{"formula": "amorphous SiO2 with 4.1 OH per 100 Å² of surface", "case": "MoCl5 adsorbed on a full inhibitor layer of trimethoxy(propyl)silane (bound by Si(nPr)(OMe)3 + H* → SiC5H13O2* + CH4O; 2.8 per nm²), less one molecule per cell,, 1.45 nm² supercell, gas pressure 10 Pa", "xc": "transition-state theory on optB88-vdW//r2SCAN+rVV10", "remark": "not checked against measurements; one patch of a glass that a learned potential made; the slab has a lower form; with estimated vibrations", "log10 of the equilibrium fractional coverage of the molecular (non-dissociated) precursor state at 400 °C, ignoring its reactions": -4.2}
{"formula": "wurtzite AlN:O with 6.25% anion-site substitution and 2.08% of cation sites vacant for charge compensation", "case": "(0001) film, biaxial misfit strain -2%, Al47N45O3 computational cell", "xc": "GGA-PBEsol", "remark": "not checked against measurements", "piezoelectrically stiffened longitudinal sound velocity along the c axis [km/s]": 11.09}
{"formula": "isolated system of one neutral nitrogen atom and one neutral tungsten atom", "case": "spin treatment: unrestricted, state: lowest found", "xc": "scalar-relativistic r2SCAN", "number of spin-up minus spin-down electrons with the atoms 0.2 Å apart": 1, "number of spin-up minus spin-down electrons with the atoms 0.25 Å apart": 1, "number of spin-up minus spin-down electrons with the atoms 0.3 Å apart": 1, "number of spin-up minus spin-down electrons with the atoms 0.35 Å apart": 1, "number of spin-up minus spin-down electrons with the atoms 0.4 Å apart": 1, "number of spin-up minus spin-down electrons with the atoms 0.45 Å apart": 1}
{"formula": "monoclinic ZrO2", "sg": "P21/c, no. 14", "case": "W at the Zr position, total magnetic moment 1 μB for q = +1 and 2 μB for q = 0", "xc": "HISS", "remark": "such values missed their lab check", "E_rel (q = +1, from the q = 0 geometry) [eV]": 1.04, "SHR in charge state +1, from the geometry of charge state 0": 18, "effective mode energy in charge state +1, one-dimensional +1/0 configuration coordinate [meV]": 53, "E_rel (q = 0, from the q = +1 geometry) [eV]": 1.08, "SHR in charge state 0, from the geometry of charge state +1": 19, "effective mode energy in charge state 0, one-dimensional +1/0 configuration coordinate [meV]": 51}
{"formula": "CsCu4S3", "sg": "P4/mmm, no. 123", "case": "relaxed using the r2SCAN functional", "xc": "PBEsol + Boltzmann transport with a constant mean free path", "remark": "the same calculation in r2SCAN missed its lab check; so anisotropic that a polycrystal's value can lie far from the mean", "normal Hall coefficient at 295 K (low field along a, negative for n-type conduction) [×10⁻¹⁰ m³/C]": 5.81, "ordinary Hall coefficient R0 in the low-field limit (T = 295 K, H ∥ c, negative for electrons) [×10⁻¹⁰ m³/C]": 7.54, "direction-averaged ordinary low-field Hall coefficient RH at 295 K (negative for electrons) [×10⁻¹⁰ m³/C]": 6.38}
{"formula": "gas-phase reaction GeH2 → GeH + H", "xc": "PBE0-D3(BJ)", "BDE at 298 K [kJ/mol]": 277.9, "ΔS_rxn at 298 K and 1 bar [J/(mol K)]": 100}
{"formula": "isolated system of one neutral aluminum atom and one neutral bismuth atom", "case": "lowest state found, E(AB) − E(A) − E(B)", "xc": "scalar-relativistic MP2", "remark": "not checked against measurements", "E_int at R = 0.5 Å [eV]": 1619.7, "E_int at R = 0.6 Å [eV]": 920.0, "E_int at R = 0.7 Å [eV]": 560.3, "E_int at R = 0.8 Å [eV]": 348.7, "E_int at R = 0.9 Å [eV]": 217.6}
{"formula": "seventh transition state in the aqueous cleavage of the Ge-O bond of GeCl3-OGeH3 (a cluster model of GeO2) by H2O2 (keeping its O-O bond)", "case": "3 further explicit waters, etchant at 1 mol/L, associative path; at this point: Ge-O breaks", "xc": "ωB97M-V/SMD//B3LYP-D4", "IAO charge on the central Ge atom [e]": 1.24, "net atomic charge of the leaving O from IAO population analysis [e]": -0.83}
{"formula": "amorphous In-Ga-Zn oxide (In:Ga:Zn = 10:1:1)", "case": "O atom (of a hydroxyl; neighbours In at 2.12 Å (which has 6 O), In at 2.27 Å (5 O), In at 2.31 Å (6 O); H at 1.002 Å; 1.0 Å from the defect) at interstitial H (charge +1; as a hydroxyl; nearest metals In at 2.7 Å, In at 2.7 Å, In at 2.8 Å, In at 2.8 Å and In at 2.9 Å), 1 eV broadening, energy scale calibrated to ZnO's measured peak", "xc": "r2SCAN with a full core hole", "remark": "not checked against measurements; a learned potential made the glass", "O K-edge absorption cross section at the 1st of 2 peaks [Mb]": 0.86, "maximum cross-section σ_max of O K-edge absorption peak 2 of 2 [Mb]": 1.37}
{"formula": "MgO", "sg": "Fm-3m, no. 225", "case": "Y at the Mg position, charge state +1", "xc": "HSE", "separation between the yttrium atom and each of its 6 nearest oxygen atoms [angstrom]": 2.18, "Y–O stretching force constant for the 6 nearest O neighbors [eV/Å²]": 6.6}
{"formula": "gas-phase dissociative electron attachment e⁻ + SiMe3(NC4H8) → SiMe3⁻ + NC4H8", "case": "ligand: pyrrolidino", "xc": "ωB97M-V//ωB97X-D3(BJ)", "remark": "not checked against measurements", "thermodynamic threshold (T = 0 K) [eV]": 3.20}
{"formula": "Br2/NH-terminated TiN(111), NH filling the next N layer", "case": "coverage 1.08 per nm², reacted: split into Br (on Ti) and Br (unbound), 1 Br-Br bond opened", "xc": "rev-vdW-DF2", "remark": "an idealized termination", "shortest Br-Ti bond length between adsorbate and surface [angstrom]": 2.36}
{"formula": "amorphous InGaZnO4 of low density (5.24 g/cm³)", "case": "In atom (bonded to 4 O at 2.01 to 2.17 Å), defect-free, quenched sample 2", "xc": "r²SCAN", "remark": "such values missed their lab check, which had only other elements; a learned potential made the glass", "¹¹⁵In NQCC (C_Q) [MHz]": 272, "EFG tensor asymmetry": 0.82}
{"formula": "near-interfacial V_O defect containing 2 added H atoms, a-HfO2 on a-In2O3", "case": "at a depth of 2.4 Å in amorphous In2O3 from interface 1", "xc": "HISS", "remark": "one site in one model; shallow levels aren't counted; the passivant doesn't stay bonded at the defect; a nearby site is lower; a lower state of another sort isn't counted", "stable charge state q at EF = EV (amorphous In2O3) [e]": 4, "stable charge q with the Fermi energy at the amorphous In2O3 conduction-band edge [e]": 2}
{"formula": "gas-phase reaction S(OH)2 → S(OH) + OH", "xc": "a collision-limit estimate on ωB97M(2)//PBE0-D3(BJ)", "remark": "not checked against measurements", "maximum possible log10 k∞ at 200 °C, k∞ in s⁻¹": -16.3, "maximum possible log10 k∞ at 300 °C, k∞ in s⁻¹": -10.3, "maximum possible log10 k∞ at 400 °C, k∞ in s⁻¹": -6.1}
{"formula": "surface-fluorinated α-Al2O3(0001), 15.3 F nm⁻²", "case": "reaction Al* + 3 F* + CF3COOH(g) → Al vacancy + AlF2(CF3COO)(g) + HF(g) at a top Al atom (originally bonded to 3 O and 3 F), A = 1.37 nm² per surface cell", "xc": "HSE06-D3(BJ)//r2SCAN+rVV10", "remark": "r2SCAN+rVV10 missed its lab check on which materials etch", "overall reaction energy, normalised to the number of atoms removed [eV]": 4.37}
{"formula": "CO on unpassivated hexagonal La2O3(0001)", "case": "molecular adsorption, coverage 0.83 nm⁻²", "xc": "ωB97M-V//r2SCAN+rVV10", "adsorption energy E_ads (negative = exothermic) [eV]": -0.27}
{"formula": "RuAl", "sg": "Pm-3m, no. 221", "case": "freestanding 1.04 nm (100) film, 7-atomic-layer slab, Al termination on both surfaces, ordered Cl overlayer adsorbed on the upper one at a coverage of 5.6 atoms/nm², 300 K, current ∥ [010]", "xc": "RPBE on rescaled r2SCAN geometries", "remark": "not checked against measurements", "ballistic conductance per unit width for a Fermi level shift of -0.2 eV [G₀/nm]": 12.1, "ballistic conductance per unit width for a Fermi level shift of -0.1 eV [G₀/nm]": 11.6, "ballistic conductance per unit width for a Fermi level shift of +0.1 eV [G₀/nm]": 8.07, "ballistic conductance per unit width for a Fermi level shift of +0.2 eV [G₀/nm]": 7.36}
{"formula": "second transition state in the aqueous oxidation of the Si-Si bond of SiH2(OH)-SiH3 (a cluster model of silicon) by HO2⁻", "case": "3 further explicit waters, etchant at 1 mol/L, multistep oxidation; at this point: Si-O forms, Si-Si breaks, O-O breaks and H transfer", "xc": "B3LYP-D4/C-PCM", "silicon–silicon separation along the bond to the leaving group [angstrom]": 2.482, "imaginary frequency (absolute value) [cm^-1]": 394}
{"formula": "the gas-phase dissociative ionization e⁻ + Re(OH)2 → Re(OH)⁺ + OH + 2 e⁻", "xc": "ωB97M-V//ωB97X-D3(BJ)", "remark": "not checked against measurements; includes a large, rough spin-orbit shift; a ground state's spin is unsure", "thermodynamic threshold (T = 0 K) [eV]": 12.50}
{"formula": "amorphous In-Ga-Zn oxide (In:Ga:Zn = 1:4:1)", "case": "O atom (bonded to 1 In and 2 Ga; 2.06 Å from the defect) at interstitial H (charge +1; as a hydroxyl; nearest metals Ga at 2.5 Å, Ga at 2.5 Å, Ga at 2.7 Å, Ga at 2.7 Å and Ga at 2.8 Å)", "xc": "LAK on r2SCAN geometries", "remark": "such values missed their lab check; a learned potential made the glass", "NQCC C_Q for ¹⁷O [MHz]": -4.30}
{"formula": "C", "sg": "Fd-3m", "case": "interstitial Cl", "xc": "DD-RSH-CAM", "remark": "a lower state may be missing; this method missed its lab check", "highest stable charge state [e]": 1, "lowest value of q among the stable charge states [e]": -1}
{"formula": "pristine Ru(0001)", "case": "reaction TiCl4 → TiCl3* + Cl*, 1.01 nm² supercell, gas pressure 10 Pa", "xc": "transition-state theory on rev-vdW-DF2//r2SCAN+rVV10", "remark": "this method missed its lab check on sticking probabilities; a higher saddle may lie on the way; other bonds change too", "activation energy for reaction out of the adsorbed state from the Arrhenius equation at 250 °C [eV]": 0.19, "common logarithm of the forward reaction rate coefficient (per second, from the adsorbed state) at 250 °C": 10.9, "log10 kr (reverse reaction, kr in s⁻¹) at 250 °C": 10.0, "log10 of the forward turnover frequency in s⁻¹ at 250 °C, neglecting the reverse reaction": 4.2}
{"formula": "YNiP", "sg": "P63/mmc, no. 194", "case": "relaxed using the r2SCAN functional", "xc": "HSE06 + Boltzmann transport with a constant mean free path", "remark": "the same calculation in r2SCAN missed its lab check", "normal Hall coefficient at 295 K (low field along a, negative for n-type conduction) [×10⁻¹⁰ m³/C]": -3.33, "ordinary Hall coefficient R0 in the low-field limit (T = 295 K, H ∥ c, negative for electrons) [×10⁻¹⁰ m³/C]": 7.26, "direction-averaged ordinary low-field Hall coefficient RH at 295 K (negative for electrons) [×10⁻¹⁰ m³/C]": 0.203}
{"formula": "Sc-substituted wurtzite AlN (27.1% cation-site substitution)", "case": "-1% biaxially strained (0001) film, disorder represented by a single Al35Sc13N48 SQS, concerted polarization flip through the flat-layered hexagonal structure", "xc": "DFT-LDA", "ferroelectric polarization Ps along c, half of the total reversal 2P_s [μC cm⁻²]": 122.4}
{"formula": "the reaction Rh(cyclo[C(CHCH3)CHCHCHCH])(chd)* → Rh(chd)* + cyclo[C(CHCH3)CHCHCHCH]* on Rh(211)", "case": "chd: 1,3-cyclohexadiene", "xc": "harmonic transition-state theory on rev-vdW-DF2", "remark": "this method missed its lab check on barriers", "log10 of the forward rate constant in s⁻¹ at 200 °C": 9.0, "log10 of the forward rate constant in s⁻¹ at 300 °C": 9.6, "log10 of the forward rate constant in s⁻¹ at 400 °C": 10.0, "log10(k_rev/s⁻¹) at 300 °C, per site at unit coverages": 3.7}
{"formula": "TiCl4 adsorption on clean P6_3mc ZnO(10-10)", "case": "molecular adsorption, coverage 0.75 nm⁻²", "xc": "r2SCAN+rVV10", "remark": "at best metastable, as a reacted form is lower in r2SCAN+rVV10", "adsorbate net charge from Bader analysis [e]": -0.26, "vacuum level shift upon adsorption [eV]": 0.54}
{"formula": "Nb-for-S substitution in a freestanding 2H-phase WS2 monolayer", "xc": "r2SCAN+rVV10", "remark": "a lower bound, as the guest's own compounds aren't counted; not checked against measurements", "formation energy of the neutral defect under W-rich conditions, with μ_Nb referenced to bcc Nb [eV]": 3.32, "formation energy of the neutral defect under S-rich conditions, with μ_Nb referenced to bcc Nb [eV]": 4.60}
{"formula": "amorphous phase of HfO2", "case": "reaction Hf-O + HBr → Hf-Br + H-O of one molecule with one Hf-O bond, at one 2.08 Å bond picked for a low product, with the attacked Hf bonded to 6 O, and the leaving O to 3 Hf at angles of 111° and 139° to the bond, in the product", "xc": "r2SCAN+rVV10", "remark": "a learned potential made the glass; other bonds change too; the molecule falls apart with no barrier", "partial charge of the attacked hafnium from Bader analysis [e]": 2.62, "Bader charge on the leaving O atom [e]": -1.35, "Bader charge of the bromine from the molecule [e]": -0.64, "Bader effective charge of the H atom that undergoes transfer [e]": 0.64}
{"formula": "pristine Mo(110)", "case": "reaction Ru(EtCp)2 → C14H17Ru* + H* (by C-H scission; Ru(EtCp)2 = bis(ethylcyclopentadienyl)ruthenium) at a full inhibitor layer of pyridine (bound by pyridine → C5H4N* + ½ H2; 4.6 per nm²), less one molecule per cell,, 1.54 nm² supercell, gas pressure 10 Pa", "xc": "transition-state theory on optB88-vdW//r2SCAN+rVV10", "remark": "not checked against measurements; the inhibitors move aside, over an unknown barrier; with estimated vibrations", "activation energy for reaction out of the adsorbed state from the Arrhenius equation at 250 °C [eV]": 0.83, "common logarithm of the forward reaction rate coefficient (per second, from the adsorbed state) at 250 °C": 4.9, "log10 kr (reverse reaction, kr in s⁻¹) at 250 °C": 4.8, "log10 of the fraction of impinging molecules that react at 250 °C": -3.8}
{"formula": "clean cobalt (0001) surface", "case": "ordered monolayer of the amine C4H11N (R-NH2 → RNH2*, R = butyl), coverage 4.76 molecules nm⁻², 1 per surface cell", "xc": "rev-vdW-DF2", "remark": "this kind of calculation missed its lab check; such changes were mostly too negative", "ΔWF upon coating [eV]": -2.98}
{"formula": "hexafluorobutadiene adsorbed on bare NiSi(010), in the setting Pnma, whose b is the shortest axis", "case": "coverage 0.89 per nm², intact", "xc": "r2SCAN+rVV10", "remark": "the thin slab distorts; the surface is metastable, as it has a lower form; at best metastable, as a reacted form is lower in r2SCAN+rVV10", "substrate deformation energy E_def,sub [eV]": 0.11, "ΔE_def of the adsorbate [eV]": 3.36, "interaction energy of adsorbate and substrate frozen in their adsorbed geometries [eV]": -6.22, "nonlocal correlation contribution to the adsorption energy (dispersion) [eV]": -0.52}